Calculated properties

1. K6Ca(NO3)8 (R3m): r2SCANh volume per atom 15.4 Å³ per atom
2. As8S14 (P-1): r2SCAN+D4 formation energy from the elements -0.04 eV/atom
3. Li3Ac3P4 (R-3m): r2SCAN+rVV10 net magnetic moment μ 0.00 μB per atom
4. Ba(OH)2·H2O (Pm): DFT (r2SCAN) computed bandgap 5.21 eV